DFT results

According to MS-PBEl, trigonal Nb1 Se6 Ta1 Te2 W2 in P3m1 has a density of states within about 0.4 eV of the Fermi level of 0.514 states/eV per atom.
At the DFT-PBEsol level, ZrTiMn2Co2 in Pc shows a density of states within about 0.4 eV of the Fermi level of 1.302 states/eV per atom, a spin polarisation near the Fermi level of -2.04 %, a largest spin moment on one atom of 0.748 μB and an energy relative to the P-4m2 order of -6.364 meV/atom.
At the DFT-PBEsol level, tetragonal Ge4 Ir5 Ru1 Ta2 in I4/mmm shows a density of states within about 0.4 eV of the Fermi level of 0.439 states/eV per atom.
At the DFT-PBEsol level, monoclinic B8 Nb1 V7 in C2 (under biaxial strain of +2% in the (001) plane) shows a density of states within about 0.4 eV of the Fermi level of 0.374 states/eV per atom, an energy relative to the unstrained cell of 15.78 meV/atom and a mean in-plane stress, positive in tension of 13.11 GPa.